Calculated properties

Q: What does DFT-r2SCAN give for M'-TaYO4 (temperature: 300)?
A: The r2SCAN-BTE phonon thermal conductivity at room temperature, maximised over all directions is 7.71 W/m·K, the κ_L (avg., isotopically pure, 300 K, r2SCAN-BTE) is 6.42 W/m·K, the proportion of heat-carrying phonon scattering due to four-phonon interactions in an r2SCAN BTE calculation at room temperature is 4 %, the Λ at κ_cum/κ_L = 0.5 (r2SCAN phonon BTE, 300 K) is 21.8 nm, the r2SCAN-BTE κ_l ∥ a at room temperature is 7.03 W/m·K and the b-axis κ_l at room temperature obtained by solving the BTE with the r²SCAN functional is 4.56 W/m·K.

Q: What does DFT-HSE06 give for CaS2C2N2 (P2_1/c)?
A: The theoretical E_g is 4.57 eV.

Task: estimate the DFT-r2SCAN result for Cs2KLi3Sb2 (R3m).
Answer: formation energy -0.63 eV/atom

Q: What does DFT-r2SCAN give for Sn3InNiSr (Cmcm)?
A: The formation energy is -0.33 eV/atom.

Task: estimate the DFT-r2SCAN result for BiAcSb2O8 (P2).
Answer: average volume per atom 14.3 Å³ per atom

Q: What does DFT-r2SCAN give for ZrY2O5 (P-1)?
A: The formation energy is -3.81 eV/atom.

Q: What does DFT-HSE06 give for BaLi2As2 (I4/mmm)?
A: The theoretical smallest direct gap is 1.05 eV.

Task: estimate the DFT-r2SCAN result for LuOI (Pmmn).
Answer: electronic dielectric constant 3.93